Simulation summary

crystal & system & theory & remark & result \\
\hline
Pm-3m PrMg(100) on C2221 BaNb2O6(021) & - & r2SCAN+rVV10 & - & shortest distance across 2.34 Å; interface dipole -0.44 eV \\
TiSi₂ on Si(111), with Al segregated at the interface & - & r2SCAN with HSE06 band edges & this method failed its lab check & electron barrier 0.50 eV; hole barrier 0.62 eV \\
Na(110)/Sr-terminated SrHfO₃(010) (orthorhombic perovskite type) & - & r2SCAN+rVV10 & - & spacing 2.70 Å \\
cubic C(111)/NiSi₂(111) & - & r2SCAN+rVV10 & an idealized interface; this method failed its lab check & inverse interface capacitance with frozen ions -2.2 m²/F; added equivalent oxide thickness with frozen ions -0.8 Å \\
YSb on InGaAs₂(001) & - & r2SCAN with HSE06 band edges & this method failed a lab check: a barrier's change between two contacts on one III–V crystal; this method failed a lab check: a barrier's change between two nitrides or other such compounds on Si or Ge & electron barrier -0.42 eV; hole barrier 0.94 eV \\
4H-SiC channel with an a-Ti₀.₇Y₀.₃O₁.₈₅ dielectric & - & r2SCAN with hybrid band edges & a learned potential made the glass; this method failed a lab check: barrier for electrons & electron barrier -0.396 eV \\
P-4m2 InGaAs2(100) [zincblende (110)] on P-4m2 AlInAs2(112) [zincblende (110)], fit 4 & - & r2SCAN+rVV10 & not checked against measurements & valence offset (film less substrate) 0.26 eV; conduction offset (film less substrate) -0.63 eV \\
SiO₂(001) [P4₁2₁2]/cubic TaN(100) & - & r2SCAN+rVV10 & this method missed its lab check & static permittivity of the film along the normal 3.87 \\
KNbO3/Ba0.5Pb0.5TiO3 on KTaO3(001) & - & a dielectric-dependent hybrid + SOC & this method failed a lab check: barrier for electrons & electron barrier from the first layer into the second 0.356 eV \\
Sn(100)/GeSb₂Te₄(0001) & - & r2SCAN+rVV10 & - & shortest distance across 3.27 Å; interface dipole -0.18 eV \\
InP/In0.9375Ga0.0625As0.25P0.75 on InP(001) & - & HSE06 + SOC & - & electron barrier from the first layer into the second -0.113 eV; hole barrier from the first layer into the second -0.158 eV; calculated first layer's gap 1.384 eV; calculated second layer's gap 1.113 eV \\
Pa-3 MgTe2(110) on F-43m GaAs(110) & - & r2SCAN+rVV10 & - & work of separation 0.72 J/m²; shortest distance across 2.68 Å; interface dipole -0.12 eV \\
Sc in place of Ni at the interface of NiSi0.5Ge0.5(010) on Si0.5Ge0.5(001) & 1.62×10¹⁴ per cm² & HSE06 & another sort of site lies lower; a lone dopant may differ; an idealized interface; the same calculation in r2SCAN failed its lab check & electron barrier 0.56 eV; hole barrier 0.36 eV \\
PtSe₂(0001)/CaCN₂(112̄0) & - & r2SCAN+rVV10 & this method failed a lab check: work of separation & work of separation 0.38 J/m² \\
GaN channel with an a-Al₀.₉Pr₀.₁O₁.₅ dielectric & - & r2SCAN with hybrid band edges & a learned potential made the glass; 4f levels left out & hole barrier 1.192 eV \\
SrCN₂(011̄2)/rhombohedral LaAlO₃(101̄4) & - & r2SCAN+rVV10 & - & work of separation 1.64 J/m²; shortest distance across 2.07 Å; interface dipole -1.78 eV \\